Task: estimate the r2SCAN meta-GGA result for BaAg2TiO4 (space group I222, no. 23).
Answer: shortest Ti–O bond length 1.83 Å, shortest Ag–O bond length 2.21 Å and shortest Ba–O bond length 2.87 Å

Task: estimate the r2SCAN meta-GGA result for PmYbS3 (space group Cmcm, no. 63).
Answer: shortest Yb–S bond length 2.62 Å and shortest Pm–S bond length 2.78 Å

Q: What does r2SCAN meta-GGA give for Rh4PdAl5 (space group P4/mmm, no. 123)?
A: The shortest Rh–Al bond length is 2.57 Å and the shortest Pd–Al bond length is 2.65 Å.

Task: estimate the r²SCAN+U result for HgCoPuO6 (space group P-31c).
Answer: shortest Co–O bond length 1.91 Å, shortest Pu–O bond length 2.01 Å and shortest Hg–O bond length 2.34 Å

Q: What does r2SCAN meta-GGA give for HfCoSi3 (space group Cmmm, no. 65)?
A: The shortest Co–Si bond length is 2.13 Å and the shortest Hf–Si bond length is 2.84 Å.

Task: estimate the r²SCAN+U result for Fr2NaCeBr6 (space group Fm-3m, no. 225).
Answer: shortest Ce–Br bond length 2.90 Å, shortest Na–Br bond length 2.90 Å and shortest Fr–Br bond length 4.10 Å

Task: estimate the r2SCAN meta-GGA result for Ca2Pt4ZnGa3 (space group P-4m2, no. 115).
Answer: shortest Pt–Ga bond length 2.48 Å, shortest Pt–Zn bond length 2.56 Å and shortest Ca–Pt bond length 3.14 Å

Task: estimate the r2SCAN meta-GGA result for K2SrNb6Cl18 (space group R-3).
Answer: shortest Nb–Cl bond length 2.46 Å, shortest Sr–Cl bond length 2.92 Å and shortest K–Cl bond length 3.31 Å